First-principles data

Task: estimate the r²SCAN+rVV10 result for a substrate-free ZrO<sub>2</sub> film with a thickness of 2 cation layers, cut parallel to the (001) plane of the polar Pca21 crystal (polar axis [001], H<sub>2</sub>O-covered surfaces (2 H<sub>2</sub>O/27 Å² each)) (remark: not checked against measurements; includes the effect of the field from its faces' net charge; it may have no barrier to the lower form; only metastable).
Answer: excess normal force per unit width per face along the 5.06 Å cell edge (positive in tension) -1.42 N/m, half the slab's total excess 2D stress perpendicular to the 5.06 Å lattice vector (tensile positive) 1.26 N/m and magnitude of the excess shear stress per face along the 5.06 Å cell edge 0.05 N/m